Formula, Symmetry, Functional, "Energy of mixing ΔE_mix (reference states: Pb5Sn3S8 and Cd5Sn3S8, both in space group Pmm2) [meV/atom]"
orthorhombic Sn3Pb2Cd3S8, "Pmm2, orthorhombic", DFT (r2SCAN), 31.25